Simulation summary

Q: What does DFT (PBEsol) give for a Pd substitutional on Au (Pd$_{\mathrm{Au}}$) (next to 2 Au and 8 Cu) in Au$_{5}$Cu$_{4}$Al intermetallic in P4/mmm (1 out of 20)?
A: The D(E) averaged from about 0.4 eV below to about 0.4 eV above E$_{F}$ is 0.297 states/eV per atom.

Task: estimate the SOGGA11 result for NbV$_{2}$W$_{9}$ intermetallic in Immm.
Answer: ΔE$_{f}$ -0.08 eV/atom

Task: estimate the PET-MAD-S 1.6 (machine-learned potential) result for AgSn5Sb4 in I4/mmm.
Answer: bulk modulus 57 GPa

Q: What does PBEsol+DMFT give for a neutral S vacancy (site 3 of 4) in Hf3VS8 in P2/m (24-atom cell)?
A: The maximum long-time d-shell magnetic moment in the paramagnetic phase is 1.709 Bohr magnetons and the largest instantaneous d-electron local moment is 2.224 Bohr magnetons.

Q: What does HSE06 hybrid DFT give for the (11-20) surface of Sc2TeS in P63/mmc (3.8 Å film) (remark: doubtful: it includes the strain energy of another functional's geometry)?
A: The specific surface energy is 0.63 J m⁻².

Task: estimate the optPBE-vdW result for a neutral Al vacancy (site 4 of 6) in Ta2NbNi3Al6 in Cm (36-atom cell).
Answer: D(E) averaged from about 0.4 eV below to about 0.4 eV above E$_{F}$ 0.717 states/eV per atom

Task: estimate the SCAN result for the hafnium tantalum silicide HfTa$_{3}$Si$_{2}$ in Fmm2.
Answer: D(E) averaged from about 0.4 eV below to about 0.4 eV above E$_{F}$ 0.530 states/eV per atom

Q: What does HSE06 hybrid DFT give for the (101) facet of tin telluride SnTe$_{3}$ in P4/nmm (8.3 Å slab) (remark: doubtful: it includes the strain energy of another functional's geometry)?
A: The specific surface energy is 0.16 J m⁻².